compound & space group & method & remark & formation energy per atom [eV/atom] \\
\hline
Ag2ZnSnSTe3 & Cm & MACE-MPA-0 (machine-learned potential) & - & -0.3 \\
AlPt2Ti & P4/mmm, tetragonal & RPA@PBEsol & doubtful: it includes the strain energy of another functional's geometry & -1.0 \\